First-principles data

With RPBE, we obtain for hcp-Ru STGB (11-21)[1-100] with W solute (one solute per 0.84 nm² of boundary area) (remark: only its sign in r2SCAN was checked against measurements) a Rice-Wang change in the work of separation per solute atom (negative if embrittling) (solute at its most stable site on either fracture surface) of -0.13 eV. Calculations on Cu at the Σ19 symmetric tilt grain boundary of bcc Mo with boundary plane (116) and tilt axis [1-10] (one solute per 0.61 nm² of boundary area) with RPBE (remark: only its sign in r2SCAN was checked against measurements) yield a Rice-Wang change in the work of separation per solute atom (negative if embrittling) (solute left where the cleavage finds it) of -0.48 eV. With PBEsol, we obtain for Ta solute at the Σ3 (112)[1-10] STGB in fcc Cu (one solute per 0.63 nm² of boundary area) (remark: only its sign in r2SCAN was checked against measurements) a Rice-Wang change in the work of separation per solute atom (negative if embrittling) (solute left where the cleavage finds it) of 0.74 eV.